First-principles data

monoclinic Hf1 S6 Ti2 (#12) by rev-vdW-DF2 → onset energy of strong light absorption (abs. coeff. 10/μm) 1.041 eV, reflectivity R(λ = 589 nm) 46.91 %, index of refraction at 589 nm 2.804, k at 589 nm 2.580, index of refraction at 193 nm 1.634, k at 193 nm 1.582
tetragonal lutetium orthoniobate (#141) by r²SCAN → onset energy of strong light absorption (abs. coeff. 10/μm) 5.333 eV, reflectivity R(λ = 589 nm) 12.72 %, index of refraction at 589 nm 2.109, k at 589 nm 0.000, index of refraction at 193 nm 2.359, k at 193 nm 0.806
monoclinic ordered GeMgSeS₀.₅Te₀.₅ (#8) by r²SCAN → onset energy of strong light absorption (abs. coeff. 10/μm) 1.885 eV, reflectivity R(λ = 589 nm) 45.92 %, index of refraction at 589 nm 4.908, k at 589 nm 1.182, index of refraction at 193 nm 1.639, k at 193 nm 1.995
tetragonal Na6 O9 S2 (#139) by MS-B86bl (remark: doubtful: the cell isn't fully relaxed) → onset energy of strong light absorption (abs. coeff. 10/μm) 5.393 eV, reflectivity R(λ = 589 nm) 4.468 %, index of refraction at 589 nm 1.536, k at 589 nm 0.000, index of refraction at 193 nm 1.648, k at 193 nm 0.101
monoclinic Al4 Cd1 P4 S1 (#8) by r²SCAN → onset energy of strong light absorption (abs. coeff. 10/μm) 3.654 eV, reflectivity R(λ = 589 nm) 23.75 %, index of refraction at 589 nm 2.901, k at 589 nm 0.000, index of refraction at 193 nm 1.778, k at 193 nm 2.694
monoclinic ordered ZnS₀.₇₅Te₀.₁₂₅Se₀.₁₂₅ (#6) by PBEsol → onset energy of strong light absorption (abs. coeff. 10/μm) 3.120 eV, reflectivity R(λ = 589 nm) 23.79 %, index of refraction at 589 nm 2.901, k at 589 nm 0.098, index of refraction at 193 nm 1.970, k at 193 nm 2.360
CaH4SeO6 (C2/c), S substituting for O (next to 2 H and 1 Se), 1 in 12 by r²SCAN → onset energy of strong light absorption (abs. coeff. 10/μm) 5.247 eV, reflectivity R(λ = 589 nm) 7.848 %, index of refraction at 589 nm 1.778, k at 589 nm 0.000, index of refraction at 193 nm 1.922, k at 193 nm 0.625
rock-salt magnesium monoxide by vdW-DF2 → onset energy of strong light absorption (abs. coeff. 10/μm) 5.304 eV, reflectivity R(λ = 589 nm) 7.658 %, index of refraction at 589 nm 1.765, k at 589 nm 0.000, index of refraction at 193 nm 1.988, k at 193 nm 0.278 [experimental value: refractive index = 1.71 (at 2000 nm)]
monoclinic ordered ZnS₀.₂₅Te₀.₂₅Se₀.₅ (#6) by PBEsol → onset energy of strong light absorption (abs. coeff. 10/μm) 2.758 eV, reflectivity R(λ = 589 nm) 26.30 %, index of refraction at 589 nm 3.093, k at 589 nm 0.190, index of refraction at 193 nm 1.780, k at 193 nm 2.069
Rb10CuAuO4Te2 (I4/mmm) by BEEF-vdW → onset energy of strong light absorption (abs. coeff. 10/μm) 2.328 eV, reflectivity R(λ = 589 nm) 16.04 %, index of refraction at 589 nm 2.324, k at 589 nm 0.155, index of refraction at 193 nm 0.952, k at 193 nm 0.857
Ag2SiS3 (Cmc21) by GW (G₀W₀@HSE06) → onset energy of strong light absorption (abs. coeff. 10/μm) 3.743 eV, reflectivity R(λ = 589 nm) 18.04 %, index of refraction at 589 nm 2.477, k at 589 nm 0.000, index of refraction at 193 nm 2.583, k at 193 nm 1.321
rhombohedral ordered RhPSe₀.₇₅S₀.₂₅ (#146) by HSE06 → onset energy of strong light absorption (abs. coeff. 10/μm) 2.486 eV, reflectivity R(λ = 589 nm) 39.00 %, index of refraction at 589 nm 4.326, k at 589 nm 0.003, index of refraction at 193 nm 2.080, k at 193 nm 2.144
SrTi3O7 (P21/m) by r²SCAN → onset energy of strong light absorption (abs. coeff. 10/μm) 3.790 eV, reflectivity R(λ = 589 nm) 16.75 %, index of refraction at 589 nm 2.385, k at 589 nm 0.000, index of refraction at 193 nm 2.042
monoclinic Ag1 O2 Sc1 (#12) by PBEsol → onset energy of strong light absorption (abs. coeff. 10/μm) 2.785 eV, reflectivity R(λ = 589 nm) 22.17 %, index of refraction at 589 nm 2.779, k at 589 nm 0.000, index of refraction at 193 nm 1.705, k at 193 nm 1.170
monoclinic ordered Ag₂HgSi₀.₅Ge₀.₅S₄ (#6) by HSE06 → onset energy of strong light absorption (abs. coeff. 10/μm) 3.156 eV, reflectivity R(λ = 589 nm) 19.74 %, index of refraction at 589 nm 2.591, k at 589 nm 0.136, index of refraction at 193 nm 2.397, k at 193 nm 1.252
rhombohedral Ag3 S3 Se1 V1 (#160) by SCAN → onset energy of strong light absorption (abs. coeff. 10/μm) 1.586 eV, reflectivity R(λ = 589 nm) 23.59 %, index of refraction at 589 nm 2.723, k at 589 nm 0.628, index of refraction at 193 nm 1.941, k at 193 nm 1.161
monoclinic indium orthotantalate (#12) by HSE06 → onset energy of strong light absorption (abs. coeff. 10/μm) 6.050 eV, reflectivity R(λ = 589 nm) 10.23 %, index of refraction at 589 nm 1.941, k at 589 nm 0.000, index of refraction at 193 nm 2.937, k at 193 nm 0.805
tetragonal Mg2 O8 S1 Te1 (#115) by MS1 → onset energy of strong light absorption (abs. coeff. 10/μm) 4.801 eV, reflectivity R(λ = 589 nm) 3.446 %, index of refraction at 589 nm 1.456, k at 589 nm 0.000, index of refraction at 193 nm 1.464, k at 193 nm 0.020
Si3GeO8 (P-4) by RS-DDH → onset energy of strong light absorption (abs. coeff. 10/μm) 10.79 eV, reflectivity R(λ = 589 nm) 2.925 %, index of refraction at 589 nm 1.413, k at 589 nm 0.000, index of refraction at 193 nm 1.469, k at 193 nm 0.000
monoclinic Ca1 O8 P2 Sn1 (#12) by PBEsol → onset energy of strong light absorption (abs. coeff. 10/μm) 4.827 eV, reflectivity R(λ = 589 nm) 8.262 %, index of refraction at 589 nm 1.807, k at 589 nm 0.000, index of refraction at 193 nm 1.899, k at 193 nm 0.231
β-moly disilicide (#180) by r²SCAN → onset energy of strong light absorption (abs. coeff. 10/μm) 1.333 eV, reflectivity R(λ = 589 nm) 54.89 %, index of refraction at 589 nm 5.398, index of refraction at 193 nm 2.533, k at 193 nm 3.644 [experimental value: MoSi2 (C11b, I4/mmm): refractive index = 4.781 (single crystal, at 619.9 nm, along c, ellipsometry)]
monoclinic Hg2 O7 V2 (#12) by HSE06 → onset energy of strong light absorption (abs. coeff. 10/μm) 3.466 eV, reflectivity R(λ = 589 nm) 15.29 %, index of refraction at 589 nm 2.284, k at 589 nm 0.000, index of refraction at 193 nm 2.345, k at 193 nm 1.339
triclinic ordered FeSi₁.₅Ge₂.₅As₁.₅P₂.₅ (#1) by PBEsol → onset energy of strong light absorption (abs. coeff. 10/μm) 1.538 eV, reflectivity R(λ = 589 nm) 51.49 %, index of refraction at 589 nm 5.567, k at 589 nm 1.667, index of refraction at 193 nm 1.124, k at 193 nm 2.914
β-Zn2V2O7 (C2/m) by LC-ωPBE → onset energy of strong light absorption (abs. coeff. 10/μm) 8.801 eV, reflectivity R(λ = 589 nm) 8.428 %, index of refraction at 589 nm 1.818, k at 589 nm 0.000, index of refraction at 193 nm 2.019, k at 193 nm 0.000
triclinic ordered Mg₀.₈Zn₀.₂S₀.₂Te₀.₆Se₀.₂ (#1) by PBEsol → onset energy of strong light absorption (abs. coeff. 10/μm) 3.143 eV, reflectivity R(λ = 589 nm) 23.25 %, index of refraction at 589 nm 2.861, k at 589 nm 0.035, index of refraction at 193 nm 1.908, k at 193 nm 2.259
InGaAl8As4Sb6 (Pm) by HSE06 → onset energy of strong light absorption (abs. coeff. 10/μm) 2.595 eV, reflectivity R(λ = 589 nm) 32.05 %, index of refraction at 589 nm 3.604, k at 589 nm 0.128, index of refraction at 193 nm 1.141, k at 193 nm 2.582
Sc4TaNb3O16 (C2) by r²SCAN → onset energy of strong light absorption (abs. coeff. 10/μm) 4.225 eV, reflectivity R(λ = 589 nm) 16.14 %, index of refraction at 589 nm 2.343, k at 589 nm 0.000, index of refraction at 193 nm 2.248, k at 193 nm 1.575
monoclinic ordered BeZn₂.₅Hg₁.₅Te₅ (#6) by LC-ωPBE → onset energy of strong light absorption (abs. coeff. 10/μm) 6.595 eV, reflectivity R(λ = 589 nm) 14.02 %, index of refraction at 589 nm 2.197, k at 589 nm 0.000, index of refraction at 193 nm 3.002, k at 193 nm 0.036
ZnCd7SeTe7 (Pmm2) by r²SCAN → onset energy of strong light absorption (abs. coeff. 10/μm) 2.481 eV, reflectivity R(λ = 589 nm) 25.83 %, index of refraction at 589 nm 3.046, index of refraction at 193 nm 1.779
ZnInNO (Pca21) by r²SCAN → onset energy of strong light absorption (abs. coeff. 10/μm) 2.204 eV, reflectivity R(λ = 589 nm) 17.47 %, index of refraction at 589 nm 2.337, k at 589 nm 0.437, index of refraction at 193 nm 2.090, k at 193 nm 0.960
BaAl4O7 (Pmn21), Ga substituting for Al (site 2 of 2), 12.5% Ga by PBEsol → onset energy of strong light absorption (abs. coeff. 10/μm) 5.458 eV, reflectivity R(λ = 589 nm) 8.147 %, index of refraction at 589 nm 1.799, k at 589 nm 0.000, index of refraction at 193 nm 2.195, k at 193 nm 0.393
orthorhombic As1 Au2 K1 Se4 (#23) by PBEsol → onset energy of strong light absorption (abs. coeff. 10/μm) 1.453 eV, reflectivity R(λ = 589 nm) 34.49 %, index of refraction at 589 nm 3.311, k at 589 nm 1.277, index of refraction at 193 nm 1.814, k at 193 nm 1.638